First-principles data

crystal, space group, theory, result
Pd5Se2, C2/c, r²SCAN, lightness (L*) 75; CIE 1976 a* coordinate 1; b* coordinate in CIELAB colour space 4; C* 4
Na₄BaBi₂, #166, r2SCAN+rVV10, size of the Bi NMR quadrupolar coupling C_Q 68.6 MHz; highest nuclear quadrupole resonance frequency of bismuth 11.4 MHz
Ca₃Y₃Sn₄, #38, r²SCAN, bulk modulus B_0 52 GPa
Ti3TeI4Br3, P3m1, r2SCAN+U+rVV10, net spin moment 0.00 μB/atom